The (110) surface of CoAgCu in I4mm (5.5 Å film) was studied in MACE-MPA-0 (machine-learned potential), where its surface energy γ equals 1.19 J/m2.
rhombohedral K2ClBr(11-20) in R-3m, #166 (6.9 Å film) was studied in GGA-PBE, where its E_vac − E_VBM equals 5.49 eV.
Within optB86b-vdW, a neutral Sn-on-Ge antisite (site 3 of 5) in Sn3Ge5 in P3m1 (32-atom cell) is found to have a theoretical electronic gap between occupied and empty levels of 0.000 eV.
Within GGA-PBEsol, cubic AlInCs2Cl6 in Fm-3m, #225 is found to have a volume of 29.7 Å^3/atom.
Within PET-MAD-S 1.6+D3(BJ) (machine-learned potential), an atomically thin sheet of monoclinic Ti2AsPCl2 in Pm, #6 (1 layer) is found to have a cleaving energy of 0.45 J/m2.
orthorhombic Sc2In2Se3Te3 in Imm2, #44 was studied in GGA-PBEsol, where its density of states within about 0.4 eV of the Fermi energy equals 0.326 states/eV per atom.
cubic TiBaO3 in Pm-3m, #221 was studied in GGA-PBE, where its theoretical bandgap energy equals 1.82 eV. In experiments on it, the band gap is 3.41 eV (thermal gap from high-temperature equilibrium conductivity (above 600 C), conductivity minimum vs PO2).
Within GGA-PBEsol, orthorhombic FeSbAs(100) in Pmn21, #31 (4.6 Å film) (remark: doubtful) is found to have a theoretical bandgap energy of 0.00 eV.
Within vdW-DF-cx, tetragonal SnHfO4(101) in I41/amd, #141 (9.7 Å film) is found to have a theoretical bandgap energy of 1.90 eV.
Within rev-vdW-DF2, a (001)-oriented slab of NbTa2Ge6 (about 14 Å thick ({0001} on the underlying hexagonal axes)) is found to have an E_vac − EF of 4.70 eV.
Within GGA-PBEsol, a (110)-oriented surface of tetrataenite (FeNi) (10.5 Å film) is found to have a net magnetic moment μ of 1.67 μ_B/atom.
Within r²SCAN, rhombohedral HgCd3STe3 in R3m, #160 is found to have a harmonic mean of the directional hole effective masses of 0.177 m_e, an arithmetic mean of the Voigt and Reuss shear moduli of 14.29 GPa, an isotropic Young's modulus in the Voigt–Reuss–Hill (VRH) scheme of 38.38 GPa, a C11 of 68.91 GPa, a C12 of 35.45 GPa and a C13 of 25.09 GPa.
Within GGA-PBEsol, tetragonal NbAsO5 in P4/nmm, #129 (remark: doubtful: it includes the strain energy of another functional's geometry) is found to have an enthalpy of formation of -1.92 eV per atom.
monoclinic AlGaInN3(001) in P21, #4 (9.8 Å film) was studied in DFT-LDA, where its E_vac − E_VBM equals 6.38 eV.
tetragonal WMoO6 in P4mm, #99 was studied in r²SCAN (remark: doubtful), where its electron effective mass m* equals 0.24 m_e.
Within GGA-PBE, the (110) surface of OsRuB4 in Pmm2 (7.3 Å film) is found to have an E_vac − EF of 5.36 eV.